At the r²SCAN level, LiB2CN (Pnma) shows a volume of 6.4 Å³/atom.

At the r²SCAN level, Rb4Ba6Ni5Ir5O30 (R-3m) shows a volume of 13.8 Å³/atom.